Relaxed structures from a DFT study of the reaction SiH3CH3* → SiH2CH3* + H* on Si-terminated tetragonal MoSi2(112) precovered with 3.6 (Cp) per nm²

They can include metastable forms and reference structures, such as a clean host or a free molecule. Learned potentials proposed many of the starting structures, and made any amorphous part.

A slab (C30H30Mo32Si80), relaxed in rev-vdW-DF2 with the first 64 atoms held:
172
Lattice="12.8556 0 0 -0.0108 12.8556 0 0 0 27.5" pbc="T T F"
Si 0.033 0.033 6
Si 6.461 0.033 6
Si 3.244 3.247 6
Si 9.672 3.247 6
Si 0.028 6.461 6
Si 6.456 6.461 6
Si 3.239 9.675 6
Si 9.667 9.675 6
Si 4.03 0.817 6.673
Si 10.458 0.817 6.673
Si 0.814 4.031 6.673
Si 7.242 4.031 6.673
Si 4.025 7.245 6.673
Si 10.453 7.245 6.673
Si 0.808 10.459 6.673
Si 7.236 10.459 6.673
Mo 1.63 1.631 7.321
Mo 8.058 1.631 7.321
Mo 4.841 4.845 7.321
Mo 11.269 4.845 7.321
Mo 1.624 8.059 7.321
Mo 8.052 8.059 7.321
Mo 4.836 11.273 7.321
Mo 11.263 11.273 7.321
Si 5.657 2.445 7.968
Si 12.085 2.445 7.968
Si 2.44 5.659 7.968
Si 8.868 5.659 7.968
Si 5.652 8.873 7.968
Si 12.079 8.873 7.968
Si 2.435 12.087 7.968
Si 8.863 12.087 7.968
Si 0.015 0.015 8.641
Si 6.443 0.015 8.641
Si 3.226 3.229 8.641
Si 9.654 3.229 8.641
Si 0.01 6.443 8.641
Si 6.438 6.443 8.641
Si 3.221 9.657 8.641
Si 9.649 9.657 8.641
Mo 4.042 0.829 9.289
Mo 10.47 0.829 9.289
Mo 0.826 4.043 9.289
Mo 7.253 4.043 9.289
Mo 4.037 7.257 9.289
Mo 10.465 7.257 9.289
Mo 0.82 10.471 9.289
Mo 7.248 10.471 9.289
Si 1.642 1.643 9.937
Si 8.069 1.643 9.937
Si 4.853 4.857 9.937
Si 11.281 4.857 9.937
Si 1.636 8.071 9.937
Si 8.064 8.071 9.937
Si 4.847 11.285 9.937
Si 11.275 11.285 9.937
Si 5.639 2.427 10.609
Si 12.066 2.427 10.609
Si 2.422 5.641 10.609
Si 8.85 5.641 10.609
Si 5.633 8.855 10.609
Si 12.061 8.855 10.609
Si 2.417 12.069 10.609
Si 8.845 12.069 10.609
Mo 0.011 0.024 11.249
Mo 3.224 3.231 11.235
Mo 0.013 6.444 11.237
Mo 6.45 0.012 11.261
Mo 9.664 3.229 11.25
Mo 6.435 6.442 11.264
Mo 3.215 9.658 11.254
Mo 9.648 9.66 11.265
Si 10.458 0.808 11.841
Si 0.808 4.027 11.835
Si 4.031 0.804 11.864
Si 7.237 4.03 11.864
Si 4.024 7.239 11.865
Si 10.442 7.246 11.867
Si 0.804 10.451 11.867
Si 7.228 10.456 11.868
Si 1.648 1.628 12.736
Si 11.269 4.861 12.731
Si 8.046 1.648 12.757
Si 4.849 4.858 12.758
Si 1.632 8.07 12.751
Si 8.047 8.055 12.778
Si 4.844 11.275 12.785
Si 11.268 11.269 12.761
Mo 5.626 2.424 13.118
Mo 2.401 5.62 13.143
Mo 8.842 5.629 13.135
Mo 5.618 8.845 13.13
Mo 12.054 8.838 13.139
Mo 2.404 12.064 13.133
Mo 12.043 2.409 13.189
Mo 8.828 12.051 13.179
Si 0.039 0.044 13.838
Si 3.274 3.253 13.809
Si 9.626 3.288 13.848
Si 0.037 6.483 13.82
Si 3.22 9.722 13.845
Si 6.432 0.05 13.861
Si 6.443 6.48 13.875
Si 9.676 9.631 13.865
Si 10.317 0.848 14.3
Si 0.792 4.011 14.291
Si 3.898 0.894 14.472
Si 7.149 4.048 14.459
Si 10.525 7.054 14.484
Si 3.85 7.344 14.456
Si 7.214 10.377 14.472
Si 0.638 10.538 14.473
H 7.641 1.568 16.206
H 11.044 4.515 16.198
H 11.019 10.811 16.217
H 2.338 7.193 16.291
H 2.612 0.483 16.419
C 3.606 0.961 16.404
C 7.109 3.777 16.389
C 10.687 6.758 16.433
C 3.438 7.287 16.369
C 7.074 10.303 16.415
C 0.432 10.561 16.437
H 5.976 10.292 16.531
H 6.022 3.677 16.558
C 11.418 5.471 16.558
H 7.398 8.054 16.573
C 11.957 11.198 16.614
C 7.878 2.532 16.653
H 3.973 5.091 16.68
H 9.633 6.745 16.748
H 0.511 9.489 16.668
H 2.898 3.091 16.788
C 7.707 9.047 16.898
H 4.899 12.028 16.949
C 3.597 2.297 17.047
C 4.102 6.121 17.009
H 3.59 9.476 16.971
C 4.645 0.209 17.148
C 11.566 7.738 17.099
C 1.359 11.456 17.149
H 7.555 12.436 17.054
C 7.781 4.801 17.219
C 12.615 5.704 17.181
C 3.9 8.45 17.16
H 11.315 8.786 17.226
C 7.777 11.377 17.157
H 7.454 5.837 17.282
H 2.423 11.267 17.273
C 12.123 12.375 17.291
H 0.523 4.957 17.401
H 11.344 0.232 17.53
C 8.897 2.821 17.516
C 12.707 7.11 17.514
C 0.664 12.532 17.632
C 8.672 9.368 17.806
H 9.646 2.118 17.882
C 8.827 4.224 17.877
C 4.537 2.318 18.036
C 4.884 6.573 18.032
H 0.692 7.575 18.032
C 8.721 10.812 17.96
C 5.2 1.027 18.087
C 4.759 8.016 18.126
H 1.094 0.516 18.185
H 9.303 8.665 18.348
H 9.52 4.727 18.549
H 9.414 11.343 18.612
H 4.759 3.159 18.695
H 5.511 5.959 18.678
H 6.005 0.766 18.773
H 5.287 8.642 18.845
